Q: What does PBEsol give for randomly distributed O interstitials in orthorhombic TiSi in Pnma, no. 62 (3.1 per 100 lattice sites)?
A: The density of states at the Fermi level is 0.34 states/(eV atom).

Q: What does r2SCAN give for a free-standing 0.63 nm diameter [110] nanowire of Nb in Im-3m (8 atoms per repeat)?
A: The density of states at the Fermi level is 0.698 states/(eV atom).

Q: What does LDA on PBEsol geometries give for amorphous Cu65Si35 (a-Cu65Si35) (melt-quenched) (remark: a learned potential made the glass)?
A: The density of states at the Fermi level is 0.27 states/(eV atom).

Q: What does RPBE on rescaled r2SCAN geometries give for a freestanding 0.63 nm thick membrane with (100) surface orientation, made of cubic Mo in Im-3m, no. 229 (4 atomic layers, with 10.1 H atoms/nm² adsorbed in an ordered layer on the top face)?
A: The density of states at the Fermi level (per atom of the conductor) is 1.07 states/(eV atom).

Q: What does r2SCAN give for a freestanding 1.82 nm thick membrane with (110) surface orientation, made of cubic NiAl in Pm-3m, no. 221 (9 atomic layers)?
A: The density of states at the Fermi level is 0.432 states/(eV atom).

Task: estimate the RPBE on rescaled r2SCAN geometries result for a freestanding 1.16 nm thick membrane with (100) surface orientation, made of cubic Ir in Fm-3m, no. 225 (6 atomic layers, with 6.7 H atoms/nm² adsorbed in an ordered layer on the top face).
Answer: density of states at the Fermi level (per atom of the conductor) 1.03 states/(eV atom)

Q: What does PBEsol + non-self-consistent spin-orbit coupling on rescaled r2SCAN geometries give for a free-standing 0.73 nm thick (110) film of Ag in Fm-3m (5 atomic layers)?
A: The density of states at the Fermi level is 0.277 states/(eV atom).

Q: What does PBEsol on rescaled r2SCAN geometries give for a freestanding 3.05 nm thick membrane with (110) surface orientation, made of cubic NiSi2 in Fm-3m, no. 225 (16 atomic layers)?
A: The density of states at the Fermi level is 0.264 states/(eV atom).

Task: estimate the RPBE on rescaled r2SCAN geometries result for a freestanding 0.44 nm thick membrane with (112) surface orientation, made of tetragonal NbP in I41md, no. 109 (4 atomic layers, unlike faces with the top one Nb-terminated).
Answer: density of states at the Fermi level (broadened, with the Fermi level inside its gap) 0.104 states/(eV atom)

Task: estimate the r2SCAN on PBEsol geometries result for randomly placed Co vacancies in CoSi in P213 (3.1 per 100 lattice sites, or 6% of the Co sites).
Answer: density of states at the Fermi level 0.19 states/(eV atom)

Task: estimate the r2SCAN on PBEsol geometries result for randomly distributed Nb_Si substitutional defects in hexagonal NbSi2 in P6222, no. 180 (12.2 per 100 lattice sites, or 18% of the Si sites).
Answer: density of states at the Fermi level 0.43 states/(eV atom)

Q: What does r2SCAN on PBEsol geometries give for antisite disorder in TiAl in P4/mmm (long-range order parameter 0.00, where 1 is ordered and 0 random)?
A: The density of states at the Fermi level is 0.83 states/(eV atom) and the energy above the perfect crystal is 0.188 eV/atom.

Q: What does r2SCAN on PBEsol geometries give for randomly distributed Ir vacancies in orthorhombic IrSi in Pnma, no. 62 (3.0 per 100 lattice sites, or 6% of the Ir sites)?
A: The density of states at the Fermi level is 0.30 states/(eV atom).

Q: What does LDA on PBEsol geometries give for randomly distributed Cl_N substitutional defects in tetragonal W2N in I41/amd, no. 141 (3.1 per 100 lattice sites, or 9% of the N sites) (remark: a cell changed shape, which a film might not allow)?
A: The density of states at the Fermi level is 0.53 states/(eV atom).

Q: What does LDA on PBEsol geometries give for randomly distributed Al_Mo substitutional defects in tetragonal Mo2N in I41/amd, no. 141 (12.0 per 100 lattice sites, or 18% of the Mo sites) (remark: the perfect host distorts too; even the perfect host changes shape in PBEsol, so it may not keep this structure)?
A: The density of states at the Fermi level is 0.48 states/(eV atom).

Task: estimate the PBEsol result for antisite disorder in Al3Sc in Pm-3m (long-range order parameter 0.49, where 1 is ordered and 0 random).
Answer: density of states at the Fermi level 0.57 states/(eV atom) and energy above the perfect crystal 0.219 eV/atom